Computed values

| Crystal | System | Functional | Remark | Absolute value of the vacuum-level step across it [V] | Geometric thickness (between the outermost planes of atomic centers) [angstrom] |
|---|---|---|---|---|---|
| SnS-type monolayer SiGeS2 with Si and S in the upper half and Ge and S in the lower half | search in a 2×2 supercell, lowest structure kept, polar-phase lattice, SG P1 | r2SCAN+rVV10 | not checked against measurements; only roughly relaxed, and may have returned to the polar or another known form | 0.56 | 3.33 |